Simulation summary

When Ga<sub>2</sub>SeS (Cm) is calculated with r²SCAN+D3(BJ)-ATM, the computed energy band gap is 1.7 eV.